{"formula": "pentatitanium trisilicide", "sg": "P6₃/mcm", "case": "Mn₅Si₃ prototype, [101̄0] tensile loading, all other stresses zero", "xc": "r2SCAN", "Ti-Si bond length (most elongated bond of this type) under a tensile strain of 0% [Å]": 2.560, "Ti-Si bond length (most elongated bond of this type) under a tensile strain of 1% [Å]": 2.580, "Ti-Si bond length (most elongated bond of this type) under a tensile strain of 2.5% [Å]": 2.612, "Ti-Si bond length (most elongated bond of this type) under a tensile strain of 5% [Å]": 2.670, "Ti-Si bond length (most elongated bond of this type) under a tensile strain of 7.5% [Å]": 2.732, "Ti-Si bond length (most elongated bond of this type) under a tensile strain of 10% [Å]": 2.800}